Calculated properties

r²SCAN predicts that the 12 O atoms (those within 4 Å of the defect) at interstitial H (charge -1; as H on metal; nearest metals Zn at 1.8 Å, In at 1.8 Å, Ga at 2.6 Å, Zn at 2.9 Å and Zn at 3.0 Å) in amorphous mixed oxide of indium, gallium and zinc in the atomic proportions 1:3:2 (remark: not checked against measurements; a learned potential made the glass; usually not the lowest form at this charge; without the cell's charged background, about 0.2 eV higher per unit of positive charge) has a mean O 1s binding energy shift in the initial-state approximation, relative to the same atoms without the defect of -0.15 eV.
r2SCAN+rVV10 gives a surface O atom (bonded to 4 Ga; 2.9 Å below the surface's top heavy atom; one of 4 alike) of fluorinated β-Ga2O3(010), with 2.9 terminal F and 8.7 bridging F per nm² (remark: the surface is metastable, as it has a lower form) an O-Ga bond length (min) of 1.83 angstrom and a maximum bond distance r_max(O–Ga) of 2.15 angstrom.
optB88-vdW//rev-vdW-DF2 predicts that cyclo[CH(SiCl)CHCHCHCH]* → cyclo[CH(Si)CHCHCHCH]* + Cl* on Ni/Si-terminated NiSi(111) (remark: not checked against measurements) has a reaction energy with each species adsorbed separately of -0.63 eV.
HSE06 (relaxed in HSE06) gives the F_O defect in a-In-Ga-Zn-O with a cation ratio of In:Ga:Zn = 5:1:6 (at an O site originally bonded to Zn at 2.02 Å, In at 2.14 Å, Zn at 2.24 Å, In at 2.36 Å) (remark: a learned potential made the glass; not checked against measurements; one site in one model; the ion has left its site, so it's more like an interstitial near a neutral vacancy) a trap depth E_c − E_t (1+/1-) of -0.77 eV.
ωB97M-V//ωB97X-D3(BJ) gives gaseous V(OMe)3 (name: trimethoxovanadium) a ground-state 2S + 1 value of 3.
rev-vdW-DF2 predicts that the reaction Ru(dmpd)* → Ru* + dmpd* on Ru(0001) (dmpd: 2,4-dimethylpentadienyl) (remark: the barrier may be too low, as DFT didn't follow the whole path) has a breaking Ru-C bond distance at the TS of 2.88 angstrom, a magnitude of the imaginary vibrational wavenumber at the saddle point, slab kept rigid of 27 1/cm, a net Bader charge on the adsorbate in the activated complex of -0.64 e and a zero-point vibrational energy correction to the forward reaction barrier of -0.06 eV.
r2SCAN+rVV10 predicts that monoclinic (P21/c) ZrO2 with Mg on 9.38% of the cation sites and compensating vacancies on 4.69% of the O sites (stress-free, one quasi-random Zr29Mg3O61 cell) has an effective number of nearest neighbors of Mg of 5.5, a mean interatomic distance from Mg to its bonded neighbors of 2.093 angstrom, an effective number of nearest neighbors of Zr of 6.5, a mean interatomic distance from Zr to its bonded neighbors of 2.131 angstrom, an effective number of nearest neighbors of O of 3.4 and a mean interatomic distance from O to its bonded neighbors of 2.130 angstrom.
B2GP-PLYP-D3(BJ)//ωB97X-D3(BJ) gives the gas-phase dissociative ionization e⁻ + TiCl2(OtBu) → TiCl(OtBu) + Cl⁺ + 2 e⁻ (remark: not checked against measurements) a reaction threshold energy from thermochemistry at 0 K of 17.66 eV.